First-principles data

Calculations on trigonal Ca2YS3 (space group P-3m1) (+3% [0001] uniaxial strain, lateral dimensions fixed) with r2SCAN+D3(BJ) yield a D(E) averaged from about 0.2 eV below to about 0.2 eV above E_F of 0.217 states/eV per atom, an E_strained − E_unstrained of 7.619 meV/atom and a uniaxial tensile stress (negative in compression) of 3.675 GPa.

With LDA, we obtain for monoclinic In4HgSeTe2 (space group P2/m) (under 1 GPa pressure) a D(E) averaged from about 0.2 eV below to about 0.2 eV above E_F of 0.405 states/eV per atom.